{"formula": "wurtzite GaN with 25% Sr and 25% Sn on the cation sublattice", "case": "stress-free, one quasi-random Ga24Sr12Sn12N48 cell, lowest unconstrained path found for polarization reversal in 48 formula units", "xc": "HSE06 on r²SCAN+rVV10 geometries", "remark": "not checked against measurements; a structure has almost no gap, so the k-mesh may be too coarse", "ferroelectric switching barrier [meV per formula unit]": 35.0}